Calculated properties

r²SCAN+rVV10 gives C11H11N3S2 (space group P-1) a stiffness matrix element C44 of 8.9 GPa, a stiffness matrix element C55 of 10.6 GPa, a stiffness matrix element C66 of 7.0 GPa, a stiffness matrix element C14 of 3.3 GPa, a stiffness matrix element C15 of 4.0 GPa and a stiffness matrix element C16 of 2.5 GPa. DFT (r2SCAN) predicts that intermetallic Ca2In2Ga (space group C2/m) has a Fermi-level density of states of 0.28 per eV per atom. DFT (r2SCAN) predicts that sodium vanadium sulfide (NaVS2) (space group R3m) has an elastic shear modulus of 33.0 GPa, a Young's modulus (Y) of 84.0 GPa, a ν of 0.27, a mass density of 3.15 g/cm^3, a B of 61.1 GPa and an A_U of 0.54. DFT (r2SCAN) gives CrPt9Ga2 (space group P4/mmm) a worst-axis ρ_0λ of 17.0 ×10⁻¹⁶ Ω m² and a degree of transport spin polarisation of -20 %. r²SCAN+rVV10 predicts that SnGeO3 (space group R-3) has a hole eff. mass (ab plane) of 0.65 m_0 and an effective hole mass along the crystallographic c axis of 0.38 m_0. r²SCAN+rVV10 predicts that C2H12Cl2N8O10Sr (space group P-1) has a B_0 of 22 GPa. DFT (r2SCAN) predicts that strontium gold aluminum germanide (Sr2Au3AlGe4) (space group P-4m2) has a mass density of 8.48 g/cm^3. r²SCAN+rVV10 shifted to the HSE06 gap gives cesium silver hafnium chloride (CsAgHfCl6) (space group P-31c) a threshold energy for direct absorption of 1 per micrometer of 4.44 eV, a calculated onset–gap separation (E_onset − E_gap) of 0.01 eV, a threshold energy for direct absorption of 10 per micrometer of 4.54 eV, a direct absorption coefficient at 589 nm of 0.00 per μm and an ideal solar conversion efficiency of a 0.5 micron thick PV cell without phonon-assisted absorption of 0.0 %.